DFT results

1. a-InGaZnO (In:Ga:Zn = 1:4:1), In atom (bonded to 6 O; 3.69 Å from the defect) at interstitial H (charge +1; as a hydroxyl; nearest metals Ga at 2.5 Å, Ga at 2.5 Å, Ga at 2.7 Å, Ga at 2.7 Å and Ga at 2.8 Å): DFT-r2SCAN (remark: such values missed their lab check, which had only other elements; a learned potential made the glass) quadrupole coupling constant C_Q of ¹¹⁵In 242 MHz, asymmetry parameter of the nuclear quadrupole interaction 0.34
2. gaseous RuF(CO), name: carbonylfluororuthenium: B2GP-PLYP-D3(BJ)//ωB97X-D3(BJ) (remark: the doublet is spin-contaminated, so the true gap may differ much) E_el(doublet) − E_el(quartet) 0.40 eV